ωB97M-V/SMD//B3LYP-D4 run on second transition state in the aqueous cleavage of the Si-O bond of Si(CH3)(OH)2-OSiH3 (a cluster model of a low-k organosilicate) by HF2⁻ with NH4⁺, 3 further explicit waters, etchant at 1 mol/L, its parts already together, associative path; at this point: Si-O breaks and H transfer finished: WBI(Si–O_leaving) = 0.17, intrinsic atomic orbital partial charge on the central silicon atom = 1.85 e, IAO-derived partial atomic charge on the O being displaced = -0.91 e
optB88-vdW on rev-vdW-DF2 geometries run on bare Co(0001) substrate, ordered monolayer of the phosphonic acid C11H25O4P (R-PO(OH)2 → RPO3H* + ½ H2, R = 11-hydroxyundecyl), 4.76 molecules/nm², 1 per cell (remark: not checked against measurements; noisy by about 0.05 eV) finished: bare-surface work function Φ_0 = 5.24 eV
ωB97M-V//r2SCAN+rVV10 run on EtSH adsorbed on bare β-Si3N4(0001), coverage 0.67 per nm², reacted: split into C2H5S (on N and Si) and H (on Si), 1 S-H bond opened (remark: not checked against measurements; the surface is metastable, as it has a lower form; other products may be lower) finished: reactive adsorption energy relative to the gas-phase molecule (negative = exothermic) = -3.30 eV
HSE06-D3(BJ)//r2SCAN+rVV10 with a ωB97M-V cluster correction run on otherwise H-covered Ge(001)-2×1, reaction Si3H8(g) → SiH(SiH3)2* + H* (dissociative adsorption) at the two atoms of one dimer (bare Ge and bare Ge), 2.56 nm² cell (remark: not checked against measurements) finished: precursor-state adsorption energy before reaction (negative = bound) = -0.77 eV, reaction energy from separated reactants to product = -2.17 eV
transition-state theory on r2SCAN+rVV10 (no better than guessing on published processes) run on bare Ru(0001) versus hydroxylated monoclinic ZrO2(-111), with 4.5 bridging OH per nm², initial uptake of tricarbonyl(trimethylenemethane)ruthenium after the inhibitor bis(dimethylamino)dimethylsilane (100 Pa; a layer with a one-molecule gap in each cell wherever it stays), precursor at 10 Pa (remark: this method missed its lab check on sticking probabilities; first steps on ideal surfaces, not a film's selectivity; the limits are for a further step that takes 1 s or no time; this approach missed its lab check on selectivity; uptake on Ru(0001) may be too high; uptake on ZrO2 is rough) finished: lower bound on the orders of magnitude by which uptake is faster on Ru(0001) than on ZrO₂ at 150 °C = 8.5, lower bound on the orders of magnitude by which uptake is faster on Ru(0001) than on ZrO₂ at 250 °C = 7.7, upper limit of log10(R_Ru(0001)/R_ZrO₂) for uptake at 150 °C = 11.9, upper limit of log10(R_Ru(0001)/R_ZrO₂) for uptake at 250 °C = 10.5
LC-ωPBE-D3(BJ)/SMD//B3LYP-D4 run on aqueous cleavage of the Si-Si bond of Si(OSiH3)(SiH3)(OH)-SiH3 (a cluster model of silicon with oxygen) by OH⁻, 1 M etchant, 3 more waters treated explicitly, associative channel (remark: this method missed its lab check; the change with temperature is unreliable) finished: log10(k_Eyring/s⁻¹) per bond at 80 °C with 1 mol/L etchant = 4.6
harmonic transition-state theory on optB88-vdW//rev-vdW-DF2 run on surface reaction SiCl₃OC(CH₃)(CHC(CH₃)(O))(ads) → SiCl₂OC(CH₃)(CHC(CH₃)(O))(ads) + Cl(ads) on CsCl-type RuSi(110) with Ru/Si termination (remark: the same calculation in rev-vdW-DF2 missed its lab check on barriers) finished: log10 k_b (s⁻¹ per site, unit coverages) at 300 °C = -2.3, common logarithm of the reaction probability per molecule striking the surface from the gas at 300 °C = -3.1
RPBE + transition-state theory with a kT/h prefactor run on Si DB backed by three C atoms near the interface of SiO₂ with the polar faces of 4H-SiC, interface model 3, 0.6 Å into the 4H-SiC from interface 1, the Si face, (0001), of 4H-SiC against SiO2, total charge 0, reaction: Si• + H2 → Si-H + H (remark: one path at one site in one model; the released atom ends up bonded, not free; the same calculation in HSE06 missed its lab check) finished: base-10 logarithm of the reverse rate constant (s⁻¹) including zero-point energy at 125 °C = -8.4, base-10 logarithm of the reverse rate constant (s⁻¹) including zero-point energy at 400 °C = 0.6
PBEsol ΔSCF on r2SCAN+rVV10 geometries run on bare W(110), C atom (bonded to 2 H and 2 C; one of 2 alike) of intact adsorbed 3-hexyne, coverage 0.88 per nm² (remark: not checked against measurements) finished: core-level C 1s binding-energy shift (relative to C bonded to 2 H and 2 C in gaseous hexyne, after adding the adsorbate-free surface's work function) = -1.49 eV
DFT-LDA run on rutile-structured TiO₂ with Ti-site co-substitution of 1 Ga and 1 Sb per 8-f.u. supercell, zero-stress geometry, most favorable configuration found, SG Imm2, directions from the ideal rutile cell, a ≤ b (remark: not checked against measurements) finished: lattice parameter a = 4.566 Å, length of lattice vector b = 4.566 Å, c = 2.947 Å, formula unit volume V_fu = 30.73 Å3, largest absolute difference between a cell angle and 90° = 0.2 degrees
HSE06 on r2SCAN geometries run on non-crystalline In–Ga–Zn oxide with [In]:[Ga]:[Zn] = 1:2:1, Ga atom (neighbours O at 1.84, 1.86, 1.97 and 2.06 Å; H at 1.66 Å; nearest metal In at 3.20 Å; 1.66 Å from the defect) at an O vacancy holding one H (charge -1; as H on metal; the missing O was bonded to 1 In, 2 Ga and 1 Zn; nearest metals Ga at 1.8 Å, In at 2.0 Å, In at 2.2 Å, Zn at 2.5 Å and In at 3.2 Å) (remark: such values missed their lab check; a learned potential made the glass; the structure isn't a minimum in HSE06; metals trap two of the electrons, and in HSE06 such forms are almost never as stable as charge +1; the sign means little, as η is near 1) finished: quadrupole interaction constant C_Q of the ⁷¹Ga nucleus = 19.8 MHz, electric field gradient asymmetry parameter = 0.92
B2GP-PLYP-D3(BJ)//ωB97X-D3(BJ) run on gaseous GeBrI3, name: bromotriiodogermane (remark: not checked against measurements; probably a little low, as the bonds to iodine come out too short) finished: E(neutral) − E(anion) with both at the neutral equilibrium geometry = 1.63 eV, VDE of the anion = 2.96 eV
DFT (PBEsol) run on Ti at the Σ13 (510)[001] symmetric tilt grain boundary in fcc Cu, substituting for Cu, 1.02 solute atoms per nm² (remark: the functionals differ on the solute's moment) finished: Ti dopant magnetic moment = 0.00 μB
transition-state theory on optB88-vdW//r2SCAN+rVV10 run on Cu2O(100) with 5.6 bridging OH per nm² (a model of copper's native oxide), reaction Ru(EtCp)(NC4H4) → Ru(NC4H4)* + EtCp* (Ru(EtCp)(NC4H4) = (ethylcyclopentadienyl)(pyrrolyl)ruthenium), 1.43 nm² cell, gas at 10 Pa (remark: r2SCAN+rVV10 missed its lab check on sticking probabilities; with estimated vibrations) finished: log10 of the rate constant from the adsorbed state in s⁻¹ at 250 °C = -19.9
r2SCAN+rVV10 run on W_6/ML-WSe₂ (ML = monolayer), minimum-energy configuration found, non-reacted with the surface (remark: this method missed its lab check; rests on an intact structure that is metastable against reacting with the surface) finished: per-atom dissociation energy of the supported cluster into isolated adatoms = 3.63 eV, energy required to detach a single atom from the cluster onto the bare surface as an isolated adatom = 5.24 eV, E_frag (4 + 2 atoms, fragments adsorbed) = 6.82 eV
LC-ωPBE-D3(BJ)/SMD//B3LYP-D4 with no outer waters run on aqueous conversion of [CuO(H2O)4]⁺ (square pyramidal, triplet) to [Cu(OH)2(H2O)3]⁺ (square pyramidal, singlet), mass-balanced with liquid-phase water (remark: not checked against measurements) finished: standard Gibbs energy difference (products − reactants) at 25 °C = 15.9 kJ mol⁻¹